First-principles data

compound & theory & remark & insulator mass density ρ [g/cm3] & optical permittivity of the dielectric \\
\hline
amorphous Al0.7Ti0.3O1.65 on Ge & r²SCAN & a learned potential made the glass; this method failed its lab check & 3.057 & 3.242 \\
a-Ta0.8Hf0.2O2.4 deposited on Si & r²SCAN & a learned potential made the glass; this method failed its lab check & 7.209 & 3.856 \\
a-Nd0.6Si0.4O1.7 deposited on 4H-SiC & r²SCAN & a learned potential made the glass & 5.251 & 3.357 \\
a-Ta0.6Ge0.4O2.3 deposited on Ge & r²SCAN & a learned potential made the glass; this method failed its lab check & 5.587 & 3.335 \\
a-La0.7B0.3O1.5 deposited on GaN & r²SCAN & a learned potential made the glass & 5.440 & 3.713 \\
amorphous Hf0.5Si0.5O1.71N0.19 on 4H-SiC & r²SCAN & a learned potential made the glass & 5.445 & 3.186 \\
a-B0.9Zn0.1O1.45 deposited on Si & r²SCAN & a learned potential made the glass; this method failed its lab check & 1.905 & 2.090 \\
a-SiO2 deposited on single-layer MoTe2 & r²SCAN & a learned potential made the glass; this method failed its lab check & 2.308 & 2.179 \\
a-Al2Zr2O7 deposited on Si & r²SCAN & a learned potential made the glass; this method failed its lab check & 4.207 & 3.596 \\
a-Hf0.7Ga0.3O1.85 deposited on SiGe3 & r²SCAN & a learned potential made the glass; this method failed its lab check & 7.637 & 3.803 \\
a-Be0.7Hf0.3O1.3 deposited on InGaAs2 & r²SCAN & a learned potential made the glass; this method failed its lab check & 5.580 & 3.294 \\
amorphous Mg0.5Y0.5O0.91N0.23 on monolayer WS2 & r²SCAN & a learned potential made the glass; this method failed its lab check & 4.168 & 3.978 \\
amorphous Ge0.6Mg0.4O1.37N0.15 on GaN & r²SCAN & a learned potential made the glass & 3.839 & 2.988 \\
amorphous Lu2O3 on Si & r²SCAN & a learned potential made the glass; this method failed its lab check & 9.266 & 3.665 \\
a-Si0.7Al0.3O1.59N0.18 deposited on GaN & r²SCAN & a learned potential made the glass & 2.367 & 2.336 \\
amorphous Hf0.7Ga0.3O1.35N0.34 on 4H-SiC & r²SCAN & a learned potential made the glass & 8.150 & 4.391 \\